Calculated properties

HSE run on wurtzite AlN [P63mc], Ge on Al's site next to S on N's site, charge -1, spin 1/2, about Cs symmetry, nucleus: N with 4 Al at 1.81 to 2.03 Å, 2.57 Å from the atom with the most spin finished: isotropic ¹⁴N hyperfine coupling a = 6.22 MHz, axial ¹⁴N hyperfine coupling b (A∥ = a + 2b) = 1.52 MHz, quadrupole coupling eQVzz/h of ¹⁴N = -1.03 MHz, field-gradient asymmetry η = 0.19, net spin on the atom (in its Voronoi cell) = 0.027 electrons, net s spin on the atom (in its PAW sphere) = 0.002 electrons